Calculated properties

| Crystal | Symmetry | Case | Theory | Computed widest band gap in the vicinity of the Fermi level [eV] | Computed E_LUMO − E_HOMO [eV] |
|---|---|---|---|---|---|
| K2NaInAs2 | C2/c | - | r²SCAN | 1.164 | 1.164 |
| AcPtI | - | Br(I) center in a sheet, 12.5% Br | HSE12 | 1.008 | 1.008 |